Computed values

the gas-phase reaction WO2(OtBu)2 → WO2(OtBu) + OtBu was studied in PBE0-D3(BJ) (remark: not checked against measurements), where its bond dissociation enthalpy at 298 K equals 447.2 kJ/mol and its entropy change of the reaction at 298 K and 1 bar equals 212 J/(mol K).

the gas-phase reaction Si(iPr)Cl3 → SiCl3 + iPr was studied in r²SCAN-D4//PBE0-D3(BJ), where its bond dissociation enthalpy at 298 K equals 327.3 kJ/mol.

the gas-phase reaction ZrI(OMe)3 → ZrI(OMe)2 + OMe was studied in ωB97M-V//PBE0-D3(BJ) in PySCF (remark: not checked against measurements), where its bond dissociation enthalpy at 298 K equals 469.9 kJ/mol.

the gas-phase reaction Si(allyl)F3 → SiF3 + allyl was studied in ωB97M(2)//PBE0-D3(BJ) (remark: not checked against measurements), where its bond dissociation enthalpy at 298 K equals 355.5 kJ/mol.

Within CCSD(T)//PBE0-D3(BJ), the gas-phase reaction Hf(NMe2)3(NEt2) → Hf(NMe2)3 + NEt2 (remark: not checked against measurements) is found to have a bond dissociation enthalpy at 298 K of 398.6 kJ/mol.

Within PBE0-D3(BJ), the gas-phase reaction GaH2Me → GaHMe + H (remark: not checked against measurements) is found to have a bond dissociation enthalpy at 298 K of 323.6 kJ/mol and an entropy change of the reaction at 298 K and 1 bar of 126 J/(mol K).

the gas-phase reaction GaH2(OSiMe3) → GaH2 + OSiMe3 was studied in PBE0-D3(BJ) (remark: not checked against measurements), where its bond dissociation enthalpy at 298 K equals 445.1 kJ/mol and its entropy change of the reaction at 298 K and 1 bar equals 162 J/(mol K).

the gas-phase reaction SnH3(SiMe3) → SnH3 + SiMe3 was studied in PBE0-D3(BJ), where its bond dissociation enthalpy at 298 K equals 278.8 kJ/mol and its entropy change of the reaction at 298 K and 1 bar equals 162 J/(mol K).

the gas-phase reaction CBr → C + Br was studied in r²SCAN-D4//PBE0-D3(BJ), where its bond dissociation enthalpy at 298 K equals 349.1 kJ/mol.

Within ωB97M-V//PBE0-D3(BJ), the gas-phase reaction MoCl2(OH)3 → MoCl2(OH)2 + OH (remark: not checked against measurements) is found to have a bond dissociation enthalpy at 298 K of 283.8 kJ/mol, a ΔrG (298 K, 1 bar) of 235 kJ/mol, a ΔrG (500 K, 1 bar) of 202 kJ/mol and a ΔrG (700 K, 1 bar) of 169 kJ/mol.

the gas-phase reaction ReCp(CO)2(OH2) → ReCp(CO)(OH2) + CO was studied in ωB97M(2)//PBE0-D3(BJ) (remark: not checked against measurements), where its bond dissociation enthalpy at 298 K equals 257.7 kJ/mol.

the gas-phase reaction GeCl(NH2)3 → GeCl(NH2)2 + NH2 was studied in ωB97M(2)//PBE0-D3(BJ) (remark: not checked against measurements), where its bond dissociation enthalpy at 298 K equals 371.3 kJ/mol.

Within ωB97M-V//PBE0-D3(BJ), the gas-phase reaction SeMe(SiH3) → SeMe + SiH3 is found to have a bond dissociation enthalpy at 298 K of 304.4 kJ/mol, a ΔrG (298 K, 1 bar) of 261 kJ/mol, a ΔrG (500 K, 1 bar) of 231 kJ/mol and a ΔrG (700 K, 1 bar) of 201 kJ/mol.

the gas-phase reaction SnCl3(SH) → SnCl3 + SH was studied in CCSD(T)//PBE0-D3(BJ) (remark: not checked against measurements), where its bond dissociation enthalpy at 298 K equals 281.6 kJ/mol.

Within PBE0-D3(BJ), the gas-phase reaction YCl3(PH3) → YCl3 + PH3 (remark: not checked against measurements) is found to have a bond dissociation enthalpy at 298 K of 84.6 kJ/mol and an entropy change of the reaction at 298 K and 1 bar of 129 J/(mol K).

the gas-phase reaction Sn(NMe2)3(OiPr) → Sn(NMe2)3 + OiPr was studied in ωB97M(2)//PBE0-D3(BJ) (remark: not checked against measurements), where its bond dissociation enthalpy at 298 K equals 323.7 kJ/mol.

Within ωB97M-V//PBE0-D3(BJ), the gas-phase reaction SnCl(OH)3 → SnCl(OH)2 + OH (remark: not checked against measurements) is found to have a bond dissociation enthalpy at 298 K of 362.1 kJ/mol, a ΔrG (298 K, 1 bar) of 319 kJ/mol, a ΔrG (500 K, 1 bar) of 289 kJ/mol and a ΔrG (700 K, 1 bar) of 260 kJ/mol.

the gas-phase reaction Pb(OiPr)2 → Pb(OiPr) + OiPr was studied in PBE0-D3(BJ) (remark: not checked against measurements), where its bond dissociation enthalpy at 298 K equals 264.8 kJ/mol and its entropy change of the reaction at 298 K and 1 bar equals 180 J/(mol K).

Within ωB97M-V//PBE0-D3(BJ), the gas-phase reaction WCl5I → WCl5 + I (remark: unsure, as CCSD(T) disagrees; spin-orbit coupling is treated only roughly) is found to have a bond dissociation enthalpy at 298 K of 25.3 kJ/mol, a ΔrG (298 K, 1 bar) of -17 kJ/mol, a ΔrG (500 K, 1 bar) of -45 kJ/mol and a ΔrG (700 K, 1 bar) of -74 kJ/mol.

Within ωB97M(2)//PBE0-D3(BJ), the gas-phase reaction WF5Cl → WF4Cl + F is found to have a bond dissociation enthalpy at 298 K of 450.4 kJ/mol.

the gas-phase reaction GaCl2(Me-amd) → GaCl(Me-amd) + Cl (Me-amd: N,N'-dimethylacetamidinato) was studied in PBE0-D3(BJ) (remark: not checked against measurements), where its bond dissociation enthalpy at 298 K equals 433.8 kJ/mol and its entropy change of the reaction at 298 K and 1 bar equals 134 J/(mol K).

the gas-phase reaction Ir(EtCp)(cod) → Ir(cod) + EtCp (cod: 1,5-cyclooctadiene) was studied in ωB97M-V//PBE0-D3(BJ) (remark: not checked against measurements), where its bond dissociation enthalpy at 298 K equals 481.6 kJ/mol, its ΔrG (298 K, 1 bar) equals 415 kJ/mol, its ΔrG (500 K, 1 bar) equals 368 kJ/mol and its ΔrG (700 K, 1 bar) equals 322 kJ/mol.

the gas-phase reaction GeH3(OMe) → GeH2(OMe) + H was studied in PBE0-D3(BJ), where its bond dissociation enthalpy at 298 K equals 332.5 kJ/mol and its entropy change of the reaction at 298 K and 1 bar equals 123 J/(mol K).

Within PBE0-D3(BJ), the gas-phase reaction Ta(OH) → Ta + OH (remark: not checked against measurements; spin-orbit coupling is treated only roughly) is found to have a bond dissociation enthalpy at 298 K of 450.0 kJ/mol and an entropy change of the reaction at 298 K and 1 bar of 109 J/(mol K).

Within r²SCAN-D4//PBE0-D3(BJ), the gas-phase reaction ZnH(OiPr) → Zn(OiPr) + H is found to have a bond dissociation enthalpy at 298 K of 330.7 kJ/mol.

the gas-phase reaction Fe(CO)4(N2) → Fe(CO)4 + N2 was studied in PBE0-D3(BJ) (remark: this method missed its lab check; a ground state's spin is unsure), where its bond dissociation enthalpy at 298 K equals 50.2 kJ/mol and its entropy change of the reaction at 298 K and 1 bar equals 171 J/(mol K).

Within r²SCAN-D4//PBE0-D3(BJ), the gas-phase reaction TiCp(NH2)3 → TiCp(NH2)2 + NH2 (remark: not checked against measurements) is found to have a bond dissociation enthalpy at 298 K of 319.3 kJ/mol.

Within ωB97M-V//PBE0-D3(BJ), the gas-phase reaction Ag(allyl) → Ag + allyl (remark: not checked against measurements) is found to have a bond dissociation enthalpy at 298 K of 124.0 kJ/mol, a ΔrG (298 K, 1 bar) of 92 kJ/mol, a ΔrG (500 K, 1 bar) of 69 kJ/mol and a ΔrG (700 K, 1 bar) of 46 kJ/mol.

the gas-phase reaction SnCl3(NEt2) → SnCl2(NEt2) + Cl was studied in r²SCAN-D4//PBE0-D3(BJ), where its bond dissociation enthalpy at 298 K equals 312.4 kJ/mol.

the gas-phase reaction LaCl2(SMe) → LaCl2 + SMe was studied in CCSD(T)//PBE0-D3(BJ) (remark: not checked against measurements), where its bond dissociation enthalpy at 298 K equals 360.6 kJ/mol.

Within r²SCAN-D4//PBE0-D3(BJ), the gas-phase reaction SbCl2(NiPr2) → SbCl2 + NiPr2 (remark: not checked against measurements) is found to have a bond dissociation enthalpy at 298 K of 209.9 kJ/mol.

Within r²SCAN-D4//PBE0-D3(BJ), the gas-phase reaction Nb(tBu)Cl4 → NbCl4 + tBu (remark: not checked against measurements) is found to have a bond dissociation enthalpy at 298 K of 109.4 kJ/mol.